Computed values

Within a collision-limit estimate on r2SCAN-D4//PBE0-D3(BJ) with Lindemann falloff, the gas-phase reaction Zr(N(CH3)2)3Cp → Zr(N(CH3)2)2Cp + N(CH3)2 (remark: not checked against measurements) is found to have a log₁₀ k_ub (s⁻¹), upper bound at T = 300 °C and p(N2) = 100 Pa of -9.5.
the gas-phase reaction Pt(CO)3(CNMe) → Pt(CO)3 + CNMe (CNMe: methyl isocyanide) was studied in PBE0-D3(BJ), where its reactant Pt-C distance to the leaving group equals 2.012 angstrom, its total Wiberg-Mayer bond index to the leaving ligand equals 0.51, its relaxed force constant of the cleaved bond, before cleavage equals 172 N/m, its Σq_Bader over the atoms of the leaving ligand, reactant state equals 0.06 e and its non-ZPE-corrected dissociation energy to fragments in their unrelaxed geometries equals 155 kJ/mol.
Within rev-vdW-DF2, a bilayer of H-MoSTe (S-Mo-Te from the bottom) on WSe2 in AbA AbA stacking (stacking listed bottom to top, anions in uppercase, layers strained to a common in-plane lattice constant) (remark: not checked against measurements; sensitive to the choice of valence shells) is found to have an energy difference ΔE with respect to the AbA BcB stacking order of 87.44 meV per unit cell and a van der Waals gap (distance between facing atomic planes) of 3.678 angstrom.
Within r2SCAN+rVV10//rev-vdW-DF2, the reaction B2* → 2 B* on Al-terminated Al3Ta(110) (remark: not checked against measurements) is found to have a ΔE of reaction with adsorbates at infinite separation of 1.76 eV.
the gas-phase reaction [Be(OEt)2]2 → 2 Be(OEt)2 was studied in ωB97M(2)//PBE0-D3(BJ) (remark: not checked against measurements), where its heat of dissociation at 298 K equals 237.7 kJ/mol.
the gas-phase dissociative ionization e⁻ + MoCl(CO)4 → MoCl(CO)3⁺ + CO + 2 e⁻ was studied in PBE0-D3(BJ)//ωB97X-D3(BJ) (remark: not checked against measurements), where its minimum energy thermochemically required for the reaction at 0 K equals 9.56 eV.
Within HSE06 on r2SCAN+rVV10 geometries, the 8-formula-unit SrTiO3 perovskite supercell with 5 Ba substituted for Sr (1 SQS cell, stress = 0) (remark: not checked against measurements) is found to have an energy with respect to 0.375 SrTiO3 + 0.625 BaTiO3 in their perovskite phases of 18.8 meV per formula unit.
Within ωB97M-V/SMD//B3LYP-D4, the second transition state in the aqueous cleavage of the Ge-H bond of Ge(GeH3)2F-H (a cluster model of germanium) by water (3 further explicit waters, in pure water, associative path; at this point: Ge-H breaks and 4 H transfers) is found to have a Ge-H WBO (bond to leaving group) of 0.44, an IAO partial charge of the central Ge of 0.81 e and an IAO charge on the leaving H of -0.27 e.